Computed values

Task: estimate the self-consistent phonons (a learned potential corrected by r2SCAN+rVV10, on DFT's structure as the potential relaxed it when warm) result for tetragonal Na$_{2}$CdSnS$_{4}$ [I$\bar{4}$] (temperature: 100).
Answer: static frequency of the softest supercell mode at 100 K from SCPH with an r2SCAN-corrected MLIP -15 cm-1, SCPH static frequency of the lowest cell-doubling phonon at 100 K with an r2SCAN-corrected MLIP -8 cm-1, static SCPH frequency of the lowest zone-center optical mode at 100 K using an r2SCAN-corrected MLIP 75 cm-1, SCPH static frequency of the lowest Γ-point optical mode (if polar) at 100 K with an r2SCAN-corrected MLIP 75 cm-1, anharmonicity measure σ including zero-point motion at 100 K from SCPH with an r2SCAN-corrected potential 0.22 and SCPH volume V at T = 100 K with an interatomic potential corrected to the r2SCAN level 25.65 Å³ per atom